{"formula": "SiOCN (amorphous, 11 at% H, model formula Si40O40N18C10H14)", "case": "reaction Si-O + CH3OH → Si-OCH3 + H-O of one molecule with one Si-O bond, at a typical Si–O–Si linkage of 130°, breaking bond 1.62 Å, target Si bonded to 2 O and 2 N, leaving O to 2 Si", "xc": "r2SCAN on r2SCAN+rVV10 geometries", "remark": "the same calculation in r2SCAN+rVV10 missed its lab check on reaction energies; the glass is a bond-switching model", "reaction energy relative to the gas-phase molecule and the pristine glass (negative = exothermic) [eV]": 1.60}
{"formula": "CH* ⟶ C* + H* on Ni2Al3(10-11) with Al termination", "xc": "r2SCAN+rVV10//rev-vdW-DF2", "remark": "not checked against measurements", "ΔE_rxn (species adsorbed separately) [eV]": 0.58}
{"formula": "amorphous Si3N4 surface terminated with 4.3 NH2 and 4.3 NH per nm²", "case": "etch step (*N)2(*NH)Si(NH2) + HF(g) + H2O(g) → (*N)2(*NH)SiF + H2O(g) + NH3(g) (HF replacing NH2, with H2O as the proton's relay), Si site, reactant r(Si-N) = 1.71, 1.71, 1.81, 1.85 Å, rupture of the 1.71 Å bond, A_cell = 1.16 nm²", "xc": "r2SCAN+rVV10", "remark": "not checked against measurements; its edge-sharing tetrahedra may be unusually reactive; one patch of a glass that a learned potential made; one site of one small amorphous model; the surface is metastable, as it has a lower form", "E(separated products) − E(separated reactants) [eV]": -1.01, "final-state energy relative to the separated reactants (products still adsorbed) [eV]": -2.03, "combined desorption energy of the two volatile products [eV]": 1.03}
{"formula": "otherwise clean Si(001)-(2×1) with a Ge top layer", "case": "reaction PHC(CH3)3* → PC(CH3)3* + H* (decomposition of an adsorbed fragment; the group's H moves to a surface Ge atom that is three or more bonds from its site, and its P atom bonds to a surface Ge atom that is two bonds from its site) at the two atoms of one dimer (Ge-PHC(CH3)3 and Ge-H), 2.36 nm² slab cell", "xc": "RPBE//r2SCAN+rVV10", "remark": "not checked against measurements", "reaction energy to the product, at the best site found [eV]": -0.09}
{"formula": "hydroxylated HfO2 (monoclinic) (-111), 2.3 terminal + 2.3 bridging OH/nm^2", "case": "reaction O-H* + SiMe3(NHSiMe3) → O-SiMe3* + SiMe3(NH2) (first ligand exchange), 1.31 nm² slab cell", "xc": "rev-vdW-DF2//r2SCAN+rVV10", "remark": "not checked against measurements; other bonds change too", "energy of reaction between isolated reactants and isolated products [eV]": -0.79, "reaction energy excluding product desorption (separated reactants to adsorbed products) [eV]": -1.86, "desorption energy E_des (gaseous product) [eV]": 1.07}
{"formula": "clean W(110)", "case": "reaction Ru(dmbd)(CO)3 → Ru(dmbd)(CO)2* + CO* (dissociative adsorption; dmbd = 2,3-dimethylbutadiene), 1.13 nm² slab cell", "xc": "RPBE//r2SCAN+rVV10", "remark": "not checked against measurements", "reaction energy at the most stable site found, from separated reactants to product [eV]": -2.81}
{"formula": "the reaction CH* → C* + H* on Al/Co-terminated CoAl(110)", "xc": "RPBE//rev-vdW-DF2", "remark": "not checked against measurements", "ΔE_rxn (species adsorbed separately) [eV]": 0.11}
{"formula": "SiH3SiH2–H bond-breaking step Si2H6* → SiH3SiH2* + H* on Ni-terminated δ-Ni2Si(100) (b < a < c) with 5.7 Cl nm⁻² preadsorbed", "case": "simulation cell of 1.05 nm² in the surface plane", "xc": "RPBE//rev-vdW-DF2", "remark": "not checked against measurements; the layer rearranges into a higher form than its reference, and a lower one may exist; it may split as it lands; an adsorbate has partly split", "ΔE_rxn (species adsorbed separately) [eV]": 0.04}
{"formula": "amorphous-phase GeS2", "case": "reaction S-S + HBr → S-Br + H-S of one molecule with one S-S bond, lowest located in a site search for this bond type", "xc": "r2SCAN+rVV10", "remark": "this method missed its lab check on reaction energies; a learned potential made the glass", "reaction energy relative to the gas-phase molecule and the pristine glass (negative = exothermic) [eV]": -0.63}
{"formula": "TiCl4* + SiI3* → TiCl3* + SiClI3* on Ti5Si3(0001) (Si/Ti termination)", "xc": "optB88-vdW//rev-vdW-DF2", "remark": "this method puts whole depositions too far uphill; the program warned about an electronic state; an adsorbed state has a lower form, perhaps behind a barrier; a pose with a barely broken bond is lower", "ΔE_rxn (species adsorbed separately) [eV]": 1.18}
{"formula": "HCO* → CO* + H* step on the (101) face of Al/Cu-terminated θ-CuAl2", "xc": "r2SCAN+rVV10//rev-vdW-DF2", "remark": "not checked against measurements; the surface itself rearranges", "ΔE_rxn (species adsorbed separately) [eV]": 0.37}
{"formula": "decomposition of chemisorbed or physisorbed PF3 to surface-bound PF2 and F on Al/Ru-terminated RuAl(110)", "xc": "rev-vdW-DF2", "remark": "not checked against measurements", "ΔE_rxn (species adsorbed separately) [eV]": -0.51}
{"formula": "amorphous SiO2 with a free OH density of 1.4 nm⁻²", "case": "etch step (*O)3Si(OH) + HF(g) + NH3(g) → (*O)2SiF(OH) + *OH + NH3(g) (HF breaking the Si-O back bond, with NH3 as the proton's relay), Si site, reactant r(Si-O) = 1.62, 1.63, 1.65, 1.66 Å, rupture of the 1.66 Å bond, A_cell = 1.45 nm²", "xc": "RPBE//r2SCAN+rVV10", "remark": "not checked against measurements; one patch of a glass that a learned potential made; one site of one small amorphous model; other bonds change too; the surface is metastable, as it has a lower form", "E(separated products) − E(separated reactants) [eV]": -1.25, "desorption energy E_des of the volatile product [eV]": 0.39}
{"formula": "the reaction Ni(EtCp)2* → Ni(cyclo[C(CHCH3)CHCHCHCH])(EtCp)* + H* on Ni/Si-terminated NiSi(111) precovered with 1.3 (EtCp) per nm²", "case": "1.54 nm² cell", "xc": "RPBE//rev-vdW-DF2", "remark": "this method puts whole depositions too far uphill", "ΔE_rxn (species adsorbed separately) [eV]": -0.15}
{"formula": "Ru(10-10) with 1.1 F/nm² on the terrace", "case": "etch step *RuF4 + *F → RuF5(g) (the Ru is an adatom, and takes F from the terrace), lateral cell area of 0.92 nm²", "xc": "r2SCAN+rVV10", "remark": "not checked against measurements; its electronic state is in doubt; r2SCAN+rVV10's magnetism here may be an artefact", "reaction energy to the adsorbed product in its most stable configuration found [eV]": 0.42}
{"formula": "the reaction CH2C* → CHC* + H* on Ir(111) precovered with 3.9 N per nm²", "case": "1.03 nm² cell", "xc": "r2SCAN+rVV10//rev-vdW-DF2", "remark": "not checked against measurements", "ΔE_rxn (species adsorbed separately) [eV]": 0.78}
{"formula": "reaction NH* + O* → OH* + N* on Si-terminated CoSi2(111) precovered with 5.4 SiCl per nm²", "case": "simulation cell of 1.12 nm² in the surface plane", "xc": "optB88-vdW//rev-vdW-DF2", "remark": "not checked against measurements; the surface itself rearranges; the products may have a lower form, or attract", "ΔE_rxn (species adsorbed separately) [eV]": 0.50}
{"formula": "clean Co(0001)", "case": "reaction F* + BF2* → BF3 (ligand's removal by a reducing agent's fragment; following BF3 → BF2* + F*; the grafted B is bonded to two Co of the surface), 0.84 nm² slab cell", "xc": "rev-vdW-DF2//r2SCAN+rVV10", "remark": "not checked against measurements", "energy of reaction to the separated products [eV]": -0.49, "reaction energy ΔE before by-product desorption, products adsorbed [eV]": -0.46, "desorption energy E_des (gaseous product) [eV]": -0.03}
{"formula": "the reaction SiI3OCH3* → SiI2OCH3* + I* on Si-terminated ZrSi2(021) (axes c < a < b)", "xc": "r2SCAN+rVV10//rev-vdW-DF2", "remark": "not checked against measurements", "ΔE_rxn (species adsorbed separately) [eV]": -2.24}
{"formula": "amorphous Si2N2O with NH2, OH and NH surface densities of 1.7, 3.4 and 3.4 nm⁻², respectively", "case": "etch step (*O)Si(OH)3 + H2O(g) + H2O(g) → *OH + H2O(g) + Si(OH)4(g) (H2O breaking the last Si-O back bond, with a second H2O as the proton's relay; once the site has reacted with 2 H2O), Si site, reactant r(Si-O) = 1.62, 1.63, 1.63, 1.68 Å, rupture of the 1.68 Å bond, A_cell = 1.18 nm²", "xc": "rev-vdW-DF2//r2SCAN+rVV10", "remark": "not checked against measurements; its edge-sharing tetrahedra may be unusually reactive; one patch of a glass that a learned potential made; one site of one small amorphous model; the surface is metastable, as it has a lower form", "E(separated products) − E(separated reactants) [eV]": -1.02, "final-state energy relative to the separated reactants (products still adsorbed) [eV]": -2.20, "combined desorption energy of the two volatile products [eV]": 1.19}
{"formula": "bare InP(110)", "case": "etch step COF2(g) → COF (on 1 P) + F (on 1 In) (COF2 breaking its C-F bond), 1.47 nm² cell", "xc": "HSE06-D3(BJ)//r2SCAN+rVV10", "remark": "not checked against measurements", "product energy with respect to the separated reactants [eV]": -0.91}
{"formula": "HBr dissociation (HBr* → Br* + H*) on Mo3Si(110), Si terminated, at a Br precoverage of 7.4 per nm²", "case": "simulation cell of 1.35 nm² in the surface plane", "xc": "RPBE//rev-vdW-DF2", "remark": "not checked against measurements", "ΔE_rxn (species adsorbed separately) [eV]": 0.51}
{"formula": "hydroxylated bixbyite Y2O3(111), with 3.1 bridging OH per nm²", "case": "etch step *Y + *OH + HF(g) + HF(g) → *Y-F + HF(g) + H2O(g) (HF turning OH into H2O, with a second HF as the proton's relay), lateral cell area of 1.94 nm²", "xc": "r2SCAN+rVV10", "remark": "not checked against measurements", "E_rxn, isolated reactants to isolated products [eV]": -0.64}
{"formula": "hydroxyl-terminated hexagonal La2O3(0001) with a surface OH density of 10.0 nm⁻²", "case": "reaction O-H* + WF6 → O-WF5* + HF (first ligand exchange), 1.20 nm² slab cell", "xc": "ωB97M-V//r2SCAN+rVV10", "remark": "not checked against measurements; other bonds change too", "energy of reaction between isolated reactants and isolated products [eV]": -2.48, "reaction energy excluding product desorption (separated reactants to adsorbed products) [eV]": -3.03, "desorption energy E_des (gaseous product) [eV]": 0.55}